| formula | space group | case | theory | remark | result | expt. |
|---|---|---|---|---|---|---|
| WMo | P2/m | - | revTPSS | - | average DOS within approximately ±0.4 eV of the Fermi level 0.540 states/eV per atom | - |
| CdHgSeTe | P3m1 | - | PBE | - | calculated E_gap (HOMO-LUMO) 0.000 eV | - |
| Nb (111) surface | - | 6.7 Å slab | rev-vdW-DF2 | doubtful: it includes the strain energy of another functional's geometry | specific surface energy 2.70 J/m² | Nb (Im-3m): mean surface energy 2.21 J/m² (at melting point, in vacuum, zero creep) |
| ordered Mg0.5Hg0.5Se0.5Te0.5 | R3m | neutral point defect Mg_Te, 28-atom supercell | r2SCAN | doubtful | total magnetic moment per cell 0.498 μ_B; largest local spin magnetic moment μ_spin 0.046 μ_B | - |
| LaMg2In9 | P-3m1 | - | PET-OMAD-S (machine-learned potential) | - | vt (polycrystal) 1.011 km/s; θD^el 117.3 K | - |
| columbite TiO2 (001) surface | - | 4.9 Å slab | PBE | - | mean NN distance 1.807 angstrom; slab thickness between the outermost nuclei 4.014 angstrom; closest atom–atom distance 1.800 angstrom | - |
| PbSnSeS | - | atomically thin sheet | PBE | - | average two-dimensional elastic modulus E2D 48.31 N/m | - |
| hcp Fe (0001) surface | - | 9.6 Å slab | LDA | doubtful | average DOS within approximately ±0.2 eV of the Fermi level 1.655 states/eV per atom | - |
| Sc2O3 | C2/m | - | PBEsol | - | unit cell dimension a 11.79 angstrom; b 3.137 angstrom; unit-cell parameter c 6.720 angstrom; D_calc 3.863 g/cm^3; mean NN distance 2.024 angstrom; conventional unit cell angle β 107.4 ° | Sc2O3 (cubic, Ia-3): density 3.85 g/cm³ |
| ordered Ga0.5In0.5As0.5Sb0.5 | P3m1 | neutral point defect In_Sb (next to 3 Ga and 1 In), pure-element reservoirs, 36-atom supercell | PBE | - | ΔEf 1.32 eV | - |
| B20 NiSi (001) surface | P213 | 4.5 Å slab | LDA | doubtful: it includes the strain energy of another functional's geometry | specific surface energy 1.47 J/m² | - |
| Si | - | - | HSE06 | - | calculated bandgap energy 1.20 eV | band gap 1.1 eV (bulk) |
| rhombohedral Sb2Se3 | - | neutral point defect Li_i, Se-rich limit, 35-atom supercell | PBEsol+D3(BJ) | doubtful: it includes the strain energy of another functional's geometry | ΔEf -1.15 eV | - |
| NbSiC2 | P63mc | (11-20) surface, 6.4 Å film | PBE | - | average DOS within approximately ±0.2 eV of the Fermi level 0.322 states/eV per atom | - |
| GeSb2Se2Te2 | R3m | - | HSE06 | - | calculated minimum direct band gap 0.490 eV | - |
| BaSr4Ta2Nb2O15 | P3m1 | - | PBE | - | electron band mass 0.80 mₑ | - |
| Si3C2 | R-3m | - | r2SCAN+rVV10 | - | average DOS within approximately ±0.4 eV of the Fermi level 0.135 states/eV per atom | - |
| orthorhombic PtSi | Pnma | (001) surface, 12.0 Å film | LDA (VWN) | doubtful: it includes the strain energy of another functional's geometry | specific surface energy 1.81 J/m² | - |
| ordered Mg0.5Zn0.5O | P-4m2 | neutral point defect Mg_Zn, pure-element reservoirs, 64-atom supercell | SevenNet-0 (machine-learned potential) | - | ΔEf -2.37 eV | - |
| Fe2CoCu (110) surface | Pmmm | 8.0 Å slab | LDA | - | specific surface energy 2.62 J/m² | - |
| ordered W0.8Mo0.2S2 | Cm | neutral point defect Mo_S (site 2 of 10), 30-atom supercell | LDA | - | total magnetic moment per cell 2 μ_B; largest local spin magnetic moment μ_spin 1.703 μ_B | - |
| TiIrO4 | Cmmm | neutral point defect V_Ir, 24-atom supercell | LDA | - | average nearest-neighbor outward relaxation at the defect site 0.171 angstrom; largest atomic shift in the host crystal 0.254 angstrom | - |
| SrAlSi | P-6m2 | Cd substituting for Al, 1 in 8 | LAK | - | average DOS within approximately ±0.4 eV of the Fermi level 0.341 states/eV per atom | - |
| 2H-MoS2 | - | point defect Re_Mo, 1 out of 8 | PBE+D3(BJ) | - | calculated widest gap in the density of states around EF 0.618 eV; calculated E_gap (HOMO-LUMO) 0.000 eV | - |